Formula  Space group  Case  Method  Remark  Result
a-HfO2 with an OH site density of 6.7 sites/nm²  -  reaction C11H19O2* + H* → Hthd at a full inhibitor layer of 2,2,6,6-tetramethyl-3,5-heptanedione (enol) (bound by Hthd + OH* → C11H19O2* + H2O; 1.7 per nm²), lateral cell area: 1.19 nm²  transition-state theory on r2SCAN+rVV10  this method missed its lab check on layers' densities and losses; one patch of a glass that a learned potential made  log10(r_net / s⁻¹) per site at 150 °C, competing reactions neglected -4.2; log10(r_net / s⁻¹) per site at 250 °C, competing reactions neglected 0.2; log10(r_net / s⁻¹) per site at 350 °C, competing reactions neglected 2.9; log10(r_net / s⁻¹) per site at 450 °C, competing reactions neglected 4.4
ZnInGaO4  R3m  Er on In's site, ordered model, neutral  HSE06 hybrid DFT  its small supercell probably lowers the symmetry  separation between the erbium atom and each of its 3 nearest oxygen atoms 2.23 Å; stretching force constant between erbium and each of its 3 nearest oxygen atoms 4.4 eV/Å²; Er–O distance (4th to 6th nearest O atoms) 2.26 Å; Er–O stretching force constant for the 4th to 6th nearest O atoms 2.9 eV/Å²
gaseous Mn(iPr-amd)  -  name: (N,N'-diisopropylacetamidinato)manganese  binary-encounter-Bethe (BEB) theory on Hartree-Fock orbitals with an ωB97M-V threshold  not checked against measurements; Hartree-Fock's electronic state may differ from DFT's  σ_ion (total, electron impact, 8 eV) 0.729 Å²; σ_ion (total, electron impact, 10 eV) 1.57 Å²; σ_ion (total, electron impact, 12 eV) 2.41 Å²; σ_ion (total, electron impact, 15 eV) 4.56 Å²; σ_ion (total, electron impact, 20 eV) 10.1 Å²; σ_ion (total, electron impact, 30 eV) 18.4 Å²
(01-12) GaF3 at the fivefold site  -  reaction Ga* + TMEDA(g) → Ga(TMEDA)* (TMEDA = tetramethylethylenediamine) at a top Ga atom (originally bonded to 5 F), lateral cell area of 2.01 nm²  ωB97M-V//r2SCAN+rVV10  not checked against measurements  energy of reaction for ligand uptake -3.30 eV
gaseous CCl3I⁻  -  doublet, anion of: trichloroiodomethane  ωB97X-D3(BJ)  -  net Hirshfeld charge on the C atom -0.10 e; Hirshfeld partial charge on each chlorine atom -0.11 e; net Hirshfeld charge on the I atom -0.58 e; unpaired spin population on carbon from Hirshfeld analysis 0.42; Hirshfeld spin population per Cl atom 0.06; unpaired spin population on iodine from Hirshfeld analysis 0.38
α-aluminum(III) oxide  R-3c  B at the O position (B_O)  r2SCAN with HSE06 band edges  an unsure finite-size correction; the host's gap may be too narrow  trap level E_t − E_v (5+/3+) 2.27 eV; trap depth E_c − E_t (5+/3+) 5.84 eV; trap level E_t − E_v (3+/2+) 3.50 eV; trap depth E_c − E_t (3+/2+) 4.61 eV; trap level E_t − E_v (2-/3-) 7.79 eV; trap depth E_c − E_t (2-/3-) 0.32 eV
non-crystalline In–Ga–Zn oxide with [In]:[Ga]:[Zn] = 4:1:1  -  Ga atom (with a share of the trapped electrons; neighbours O at 1.94, 1.97, 2.01 and 2.02 Å; nearest metal In at 2.77 Å; 4.69 Å from the defect) at interstitial H (charge -1; as a hydroxyl; nearest metals In at 2.6 Å, In at 2.6 Å, Zn at 2.7 Å, In at 2.8 Å and In at 2.8 Å)  r2SCAN meta-GGA  such values missed their lab check; a learned potential made the glass; metals trap two of the electrons, and in HSE06 such forms are almost never as stable as charge +1  ⁷¹Ga quadrupole coupling constant (C_Q) 16.9 MHz; η (EFG) 0.29
the reaction cyclo[C(CH2CH3)(SiI)CHCHCHCH]* → cyclo[C(CH2CH3)(Si)CHCHCHCH]* + I* on Si-terminated IrSi(011) (axes b < a < c)  -  -  harmonic transition-state theory on rev-vdW-DF2  this method missed its lab check on barriers; the saddle has no imaginary mode on a rigid slab  log10(k_1/s⁻¹), forward step, T = 200 °C 10.3; log10(k_1/s⁻¹), forward step, T = 300 °C 10.6; log10(k_1/s⁻¹), forward step, T = 400 °C 10.9; log10 of the reverse rate constant in s⁻¹ at 300 °C, per site at unit coverages 11.7
interstitial hydrogen near the HfO2/Si(001) heterointerface  -  0.6 Å into the Si from interface 1, the upper (001) face of Si against HfO2, bonded to 1 O at charge +1, bonded to 1 Hf + 1 Si at charge -1  TASK  one site in one model; one charge is only metastable; its depth differs with its charge; the same calculation in HSE06 missed its lab check  (+1/0) charge transition level above the Si VBM 1.98 eV; (+1/-1) charge transition level above the Si VBM 1.09 eV
AsCNb2 MAX phase  -  at the r2SCAN equilibrium geometry  HSE06 hybrid DFT  -  product of bulk resistivity and electron mean free path for current along a, with constant mean free path 14.1 ×10⁻¹⁶ Ω m²; (ρ₀λ)_c, constant mean free path 11.1 ×10⁻¹⁶ Ω m²; product of bulk resistivity and electron mean free path ρ_0λ (constant λ, conductivity averaged over directions) 12.9 ×10⁻¹⁶ Ω m²
amorphous Al2O3 on amorphous In3GaZn2O8  -  Ga atom (bonded to 6 O at 1.87 to 2.28 Å; 3.1 Å from the defect's centre; at the interface) at an O vacancy (charge 0; 2.8 Å into the amorphous In3GaZn2O8 from the interface) in a stack  HSE06 ΔSCF  atoms' shifts narrowly missed their lab check; one small model of the interface; includes a wider rearrangement of the stack; not converged with the cell's size  ΔBE (Ga 2p, same atom, with defect minus without) 0.33 eV
CH2CHCHCH2 + O → CH2CHCCH2 + OH reaction with all species adsorbed on Mo(110)  -  -  rev-vdW-DF2  not checked against measurements  ΔE_rxn (species adsorbed separately) 0.56 eV
tetragonal (P4mm) PbTiO3(001) sandwiched between MoO2-terminated SrMoO3(001) electrodes under short-circuit conditions  -  17 cation planes with PbO outermost, SrMoO3 (Pm-3m perovskite) strained to the film's in-plane cell, sharp-interface monodomain model  RPBE on r2SCAN+rVV10 geometries  the same calculation in HSE06 missed its lab check; sensitive to the k-mesh; carriers spilled into the film in r2SCAN+rVV10, so barriers and fields reflect a pinned band edge, not the interface  conduction-band offset from the electrode Fermi level (P away from the interface) 0.27 eV; electron barrier Φ_e at the interface with positive bound polarization charge -0.59 eV; Φ_p (P pointing away from the interface) 1.46 eV; E_F − E_V at the interface that the polarisation points towards 2.31 eV
the aqueous cleavage of the Si-Cl bond of SiCl(OH)2-Cl by acid hydrolysis with H3O⁺  -  3 further explicit waters, etchant at 1 mol/L, associative path  PBE0-D3(BJ)/SMD//B3LYP-D4  this method missed its lab check; probably too high, as the hydronium must stay beside the bond  maximum Gibbs energy rise from the reactants or any minimum to a later transition state at 25 °C 69.8 kJ/mol; log10 k (Eyring, per bond, k in s⁻¹, 25 °C, 1 M etchant) 0.6
diffusion of the Si self-interstitial along the coincidence interface of tetragonal WSi2(110) with N-terminated TiN(111)  -  commensurate 4:9 interface supercell, rotated 0.2°, TiN strained 1.2%/0.4%  r2SCAN meta-GGA  this method missed its lab check; an idealized interface  energy of the defect at the boundary minus that of the same defect in bulk WSi2 -6.53 eV
a-SiC:H with 42 at.% H (modeled as Si40C44H60)  -  reaction Si-H + NH3 → Si-NH2 + H2 of one molecule with one Si-H bond, search over bonds of this kind, lowest result  r2SCAN on r2SCAN+rVV10 geometries  barely checked against measurements; the glass is a bond-switching model; probably about 0.2 eV too low, to judge by coupled cluster on molecules  ΔE‡ (relative to the separated gas molecule and glass) 1.30 eV
clean AlAs(110)  -  band of the As-H stretch of AsH bonded to three Al (one mode per cell) at the reacting site after the step AsH2C(CH3)3(g) → AsHC(CH3)3* + H* (at two bonded surface atoms (bare Al and bare As)), 1.4 nm² cell  DFT (PBEsol)  not checked against measurements; the product may have lower forms; rough, from few k-points  integrated IR absorption intensity per cell, summed over both in-plane polarisations 130 km/mol
PH2Br⁺ → PHBr⁺ + H (gas phase)  -  -  ωB97M-V//ωB97X-D3(BJ)  not checked against measurements  dissociation energy at 0 K 2.57 eV
gaseous Al(C2H5)2Cl  -  10 Pa partial pressure, N2 buffer gas at 100 Pa  unimolecular rate theory on ωB97M(2)//PBE0-D3(BJ)  the same calculation in ωB97M-V missed its lab check on main-group rates  decadic logarithm of the overall unimolecular decomposition rate by single-step reactions, in s⁻¹, at 100 °C -7.9; decadic logarithm of the overall unimolecular decomposition rate by single-step reactions, in s⁻¹, at 200 °C -3.5; decadic logarithm of the overall unimolecular decomposition rate by single-step reactions, in s⁻¹, at 300 °C -0.6; decadic logarithm of the overall unimolecular decomposition rate by single-step reactions, in s⁻¹, at 400 °C 1.5; temperature at which the total single-step unimolecular decomposition rate constant reaches 0.01 s⁻¹ 245 °C
CH4 adsorbed on β-Si3N4(0001) with 6.0 F and 6.0 NH per nm²  -  coverage 0.67 per nm², intact  ωB97M-V//r2SCAN+rVV10  not checked against measurements  E_ads (negative for stable adsorption) -0.19 eV
amorphous indium gallium oxide (1:5 In:Ga) with one O replaced by N  -  at the oxygen site bound to gallium at 1.87 and 1.89 Å and to indium at 2.13 Å before defect formation  r2SCAN meta-GGA  a learned potential made the glass; not checked against measurements, and a related check on crystals missed; a single hole may be bound too weakly; one site in one model  trap depth E_c − E_t (1+/0) 1.01 eV; trap depth E_c − E_t (0/1-) 0.93 eV; trap level E_t − E_v (1+/0) 0.91 eV; trap level E_t − E_v (0/1-) 0.99 eV
a free-standing (011) film of 8 cation layers cut from polar orthorhombic (Pca21) ZrO2  -  polar axis c, with 1 × (O added as a peroxide) on each face per 38 Å² cell, faces named by its polarization as cut  PBEsol on r2SCAN+rVV10 geometries  not checked against measurements; the film left that phase as it relaxed, and what it became depends on the search  slab energy in excess of the bulk crystal and free O2 at 0 K, divided by the total area of both surfaces 1.203 J m-2; energy above the monoclinic bulk (space group P21/c), with O2 referenced to the free molecule at 0 K 407.3 meV per cation; ΔE_vac (P+ surface minus P− surface) -0.01 eV
ZB gallium monoarsenide  -  N at the As position (N_As), ground-state configuration in each charge state  HSE06 hybrid DFT  -  ΔE_f (q = 0) at a hydrostatic volume change ΔV/V_0 = -1.5% -210 meV; ΔE_f (q = 0) at a hydrostatic volume change ΔV/V_0 = +1.5% 201 meV; strain-induced shift in formation energy under -2% in-plane biaxial strain on (001), charge state q = 0 -331 meV; strain-induced shift in formation energy under +2% in-plane biaxial strain on (001), charge state q = 0 299 meV; formation energy relative to the unstrained crystal at -1% strain under [110] uniaxial stress, defect charge 0 -79 meV; formation energy relative to the unstrained crystal at +1% strain under [110] uniaxial stress, defect charge 0 75 meV
titanium aluminum nitride (TiAlN2)  I41/amd  Li at the Al position (Li_Al), chemically ordered alloy  optB86b-vdW on r2SCAN geometries  not checked against measurements  defect formation energy of dissolved Li, chemical potentials fixed by bulk Li and bulk Al -0.26 eV